Q: What does vdW-DF-cx give for a (11-20) slab of ordered Ta0.5Nb0.5N [P-6m2] (5.8 Å film)?
A: The E_vac − EF is 3.88 eV.

Task: estimate the DFT-HSE06 result for a two-dimensional crystal of Sb4AsTe4Br [Cm] (1 layer) (remark: doubtful).
Answer: ionization potential 5.58 eV

Task: estimate the DFT-PBEsol result for a (010) slab of YScInN3 (yttrium scandium indium nitride) [Imm2] (9.4 Å film).
Answer: average nearest-neighbour interatomic distance 2.258 Å, slab thickness between the outermost nuclei 7.073 Å and min. internuclear distance 2.185 Å

Task: estimate the rev-vdW-DF2 result for neutral molybdenum on the tellurium site (Mo_Te) (next to 3 W) in ordered W0.5Mo0.5Te2 [P-6m2] (24-atom cell).
Answer: mean outward NN displacement Δr around the defect -0.284 Å and displacement d_max of the most displaced host atom 0.301 Å

Task: estimate the DFT-PBE result for the (010) surface of HfTiO4 [P21212] (5.1 Å film).
Answer: ionization potential 6.72 eV

Q: What does PET-OMAD-S+D3(BJ) (machine-learned potential) give for a sheet of TaIrTe4 [Pmn21] (1 layer)?
A: The ΔEf is -0.08 eV atom⁻¹.

Task: estimate the DFT-r2SCAN result for a (001) slab of cotunnite-type barium chloride (9.4 Å film).
Answer: ionization potential 7.17 eV

Q: What does DFT-PBE give for the (100) surface of CsO3Cl [Pmn21] (13.1 Å film)?
A: The average nearest-neighbour interatomic distance is 1.845 Å, the slab thickness between the outermost nuclei is 11.90 Å and the min. internuclear distance is 1.506 Å.

Q: What does DFT-PBEsol give for bcc potassium (remark: doubtful)?
A: The a-axis lattice constant is 5.172 Å, the average nearest-neighbour interatomic distance is 4.479 Å and the min. internuclear distance is 4.479 Å.
As measured, it has a = 5.23 Å.

Q: What does PBE0@PBE give for a (11-20) slab of lithium thiogallate (about 8 Å thick (on the ordered crystal's own axes))?
A: The calculated Eg^dir is 3.962 eV.

Task: estimate the DFT-PBE result for a neutral niobium vacancy (V_Nb) (10-fold site) in Nb2MnCoSb2 (niobium manganese cobalt antimonide) [R3m] (24-atom cell).
Answer: total spin magnetic moment of the cell 5 Bohr magnetons and max. atomic spin moment ms 1.831 Bohr magnetons

Task: estimate the DFT-PBE result for the (100) surface of rutile VO2 [P42/mnm] (9.1 Å film) (remark: doubtful: it includes the strain energy of another functional's geometry).
Answer: E_surf 0.60 J/m2

Q: What does r²SCAN+D3(BJ) give for SnSSe [Cm]?
A: The calculated Eg^dir is 1.255 eV.

Q: What does DFT-PBEsol give for a (110) slab of cubic sodium bismuthide (10.7 Å film)?
A: The E_vac − EF is 3.29 eV.

Q: What does DFT-PBE give for ordered Mg2Si0.5Ge0.5 [P4/mmm]?
A: The atomic volume is 21.7 A^3/atom.

Q: What does DFT-r2SCAN give for tantalum-site zirconium (Zr_Ta) in θ-tantalum nitride (1 in 18)?
A: The a-axis lattice constant is 2.950 Å, the lattice parameter c is 2.893 Å, the doped-site bond distance d_avg, averaged over the 6 nearest neighbours is 2.278 Å and the volume change per atom is 0.764 %.

Q: What does DFT-PBE give for a neutral Si vacancy (next to 3 Mo, 5 Si and 2 W) in W2MoSi6 [Fmmm] (27-atom cell)?
A: The electronic DOS in a window of about ±0.4 eV centered on the Fermi energy is 0.348 states/eV per atom.

Task: estimate the DFT-HSE06 result for selenium-site arsenic (As_Se) in 2H-zinc selenide (5.56% As) (remark: doubtful).
Answer: total spin magnetic moment of the cell 1 Bohr magnetons

Q: What does GFN1-xTB (tight binding) give for disilicon carbide [C2221]?
A: The calculated energy gap is 0.00 eV.

Task: estimate the DFT-PBE result for a (11-20) slab of MoSiC2 [P63mc] (7.8 Å film).
Answer: E_vac − EF 4.57 eV

Task: estimate the vdW-DF-cx result for titanium-site tungsten (W_Ti) (6-fold site) in TaTi2C2Si [P-6m2] (25% W).
Answer: electronic DOS in a window of about ±0.4 eV centered on the Fermi energy 0.389 states/eV per atom

Task: estimate the DFT-PBEsol result for nitrogen-site sulfur (S_N) in WC-type niobium nitride (5.56% S).
Answer: a-axis lattice constant 2.957 Å, lattice parameter c 2.879 Å, doped-site bond distance d_avg, averaged over the 6 nearest neighbours 2.331 Å and volume change per atom 2.402 %

Task: estimate the DFT-PBE result for nitrogen-site sulfur (S_N) (site 4 of 6) in Sc3Ga2AlN6 (scandium gallium aluminum nitride) [Cm] (1 in 18).
Answer: a-axis lattice constant 11.73 Å, unit cell dimension b 3.393 Å, lattice parameter c 7.883 Å, doped-site bond distance d_avg, averaged over the 4 nearest neighbours 2.410 Å and volume change per atom 1.805 %

Task: estimate the DFT-r2SCAN result for Ga6Al2In4As3Sb9 [Cm].
Answer: crystal density 5.319 g/cm3, average nearest-neighbour interatomic distance 2.609 Å, a-axis lattice constant 7.546 Å, unit cell dimension b 13.07 Å, lattice parameter c 14.48 Å and angle β between the conventional lattice vectors a and c 100.0 degrees